crystal  space group  case  functional  result
SrPt3Ga2  P6/mmm  -  DFT (r2SCAN)  volume 18.4 Å³/atom
Pd3PtTe8(10-10) surface  #164  3.5 Å film  hybrid DFT (HSE06)  calculated smallest direct gap 1.041 eV